ωB97X-D3(BJ) gives gaseous Mo(O)EtCl⁺ (doublet, cation of: chloro(ethyl)oxomolybdenum) a Hirshfeld charge on the Mo atom of 0.94 e, a Hirshfeld charge on the O atom of -0.19 e, a Hirshfeld charge on the ethyl ligand of 0.30 e, a Hirshfeld charge on the Cl atom of -0.05 e, a Hirshfeld spin population on the Mo atom of 0.92 and a Hirshfeld spin population on the O atom of -0.03.
r2SCAN + harmonic transition-state theory predicts that H(i) migration in WC (tungsten monocarbide) in P-6m2, hexagonal (tunnelling ignored, orientation not specified) (remark: not checked against measurements) has a ratio of deuterium's diffusivity to hydrogen's (100 °C) of 0.32, a ratio of deuterium's diffusivity to hydrogen's (400 °C) of 0.51 and a ratio of deuterium's diffusivity to hydrogen's (800 °C) of 0.61.